Calculated properties

rearranged form of amorphous HfO2 with F, then modified (added HF: 3.3 per nm²), recoil ejection of OH from the surface, individual trajectory after a 8.114 eV surface-normal kick toward the vacuum on OH as a whole, linked to the slab by 3 O–Hf bonds, its O located 3.07 Å below the uppermost atom, 1.19 nm² cell at 0 K; r2SCAN molecular dynamics (remark: a learned potential made the glass); peak force opposing OH ejection: 4.25 eV/Å; increase in OH height at maximum force F_max: 1.07 Å; OH exit angle relative to the normal as it clears the surface: 38 °; in-plane centre-of-mass kinetic energy of the OH group as it comes free: 0.26 eV; rotational and vibrational kinetic energy of OH on leaving the surface: 0.16 eV; substrate kinetic energy as OH escapes from the surface: 0.34 eV